Computed values

gas-phase dissociative ionization e⁻ + SnCl2(OiPr) → SnCl2 + OiPr⁺ (rearranged) + 2 e⁻ by r2SCAN-D4//ωB97X-D3(BJ) (remark: not checked against measurements) → thermodynamic energy threshold E$_{thr}$ at 0 K 7.13 eV
amorphous In-Ga-Zn oxide (In:Ga:Zn = 1:3:6), Ga atom (bonded to 4 O at 1.81 to 1.87 Å), defect-free, quenched sample 4 by HSE06 on r2SCAN geometries (remark: such values missed their lab check; a learned potential made the glass) → C_Q (e²qQ/h) of ⁷¹Ga 6.8 MHz
gas-phase reaction Ti(CH2tBu)Cl3 → TiCl3 + CH2tBu by a collision-limit estimate on r2SCAN-D4//PBE0-D3(BJ) (remark: not checked against measurements) → log10(k∞,max/s⁻¹) at 200 °C -3.8, log10(k∞,max/s⁻¹) at 300 °C 0.3, log10(k∞,max/s⁻¹) at 400 °C 3.2
the aqueous cleavage of the Si-O bond of Si(CH=CH2)(OH)2-OSiH3 (a cluster model of a low-k film or a silane's monolayer) by water (helped by H3PO4), 3 further explicit waters, etchant at 1 mol/L, associative path by ωB97M-V/C-PCM//B3LYP-D4 (remark: this method missed its lab check; in ωB97M-V/SMD it lies below a neighboring minimum, so is no barrier from that side) → TS2 free energy referenced to the free reactants (H-transfer step, T = 25 °C) 85.8 kJ mol⁻¹
bare RuAl(110) surface, surface Ru atom (bonded to H, 6 Al and 4 Ru, and to 2 C and Pt of the adsorbate; 0.5 Å above the adsorbate-free surface's top heavy atom) beside intact adsorbed Pt(MeCp)Me3, coverage 1.00 per nm² by r2SCAN on r2SCAN+rVV10 geometries (remark: partly dissociated, with a bond stretched by over 18%; at best metastable, as a reacted form is lower) → ground-state Bader charge of Ru -0.92 e, Bader charge on Ru in the core-hole state, including the charge of the hole -0.91 e
In-Ga-Zn oxide (amorphous, 2:1:2 metal atomic ratio), O atom (bonded to 3 In; 3.70 Å from the defect) at an O vacancy holding one H (charge +1; as H on metal; the missing O was bonded to 1 In and 2 Ga; nearest metals Ga at 2.1 Å, Ga at 2.4 Å, In at 2.7 Å, Zn at 3.2 Å and Zn at 3.2 Å) by HSE06 on r2SCAN geometries (remark: such values missed their lab check; a learned potential made the glass) → oxygen-17 quadrupolar coupling C_Q 4.11 MHz
methylated amorphous SiO2 (a model of SiOCH), with 2.8 Si-CH3 and 1.4 OH per nm², reaction C-H* + RuO4 → C-(RuO4·H)* at a full inhibitor layer of (dimethylamino)dimethyl(octyl)silane (bound by SiMe2(nOct)(NMe2) + H* → SiC10H23* + C2H7N; 0.7 per nm²), 1.45 nm² cell by optB88-vdW//r2SCAN+rVV10 (remark: not checked against measurements; one patch of a glass that a learned potential made; the slab may have a lower form) → reaction energy with the products still adsorbed, referenced to the separated reactants -0.81 eV
β-ZrF$_4$ (100) surface, reaction Zr(NH2)* + F* + NH3(g) → Zr(NH2)2* + HF(g) at a top Zr atom (originally bonded to 6 F), 1.54 nm² cell by ωB97M-V//r2SCAN+rVV10 (remark: not checked against measurements; a state may be metastable) → ΔE of ligand uptake 0.91 eV
gaseous GaS⁻, singlet, anion of: gallium monosulfide by ωB97X-D3(BJ) → q$_{Hirshfeld}$(Ga) -0.26 e, q$_{Hirshfeld}$(S) -0.74 e
fluorinated α-Al2O3(0001), with 15.3 bridging F per nm², recoil ejection of AlF from the surface, kick along the outward normal to the group AlF as a whole with ligands that it shared with its neighbours, which has 3 Al-O, 2 Al-F and 1 F-Al bonds to the surface and whose Al lies 0.84 Å below the highest atom, 1.37 nm² cell at 0 K, one trajectory after a recoil of 7.416 eV by r2SCAN molecular dynamics (remark: may be off, as the trajectory didn't conserve energy well) → magnetic moment enclosed by the atom-centred spheres of the AlF at a simulation time of 154.67 fs 0.00 μ_B
gas-phase formation of W(SiCl$_3$)F$_5$ and HF from WF$_6$ and SiHCl$_3$ by silylation by ωB97M-V//ωB97X-D3(BJ) (remark: not checked against measurements) → 298 K reaction enthalpy 167.5 kJ mol⁻¹, Gibbs free energy of the products relative to the reactants at 100 °C and 1 bar 166.8 kJ mol⁻¹, Gibbs free energy of the products relative to the reactants at 200 °C and 1 bar 167.9 kJ mol⁻¹, Gibbs free energy of the products relative to the reactants at 300 °C and 1 bar 169.0 kJ mol⁻¹, Gibbs free energy of the products relative to the reactants at 400 °C and 1 bar 170.2 kJ mol⁻¹
gaseous Mo(allyl)(CO), name: (allyl)(carbonyl)molybdenum by binary-encounter-Bethe (BEB) theory on Hartree-Fock orbitals with an ωB97M-V threshold (remark: not checked against measurements; Hartree-Fock's electronic state may differ from DFT's; a ground state's spin is unsure) → total EI cross section (8 eV) 0.221 Å², total EI cross section (10 eV) 0.925 Å², total EI cross section (12 eV) 2.06 Å², total EI cross section (15 eV) 3.81 Å², total EI cross section (20 eV) 7.14 Å², total EI cross section (30 eV) 11.9 Å²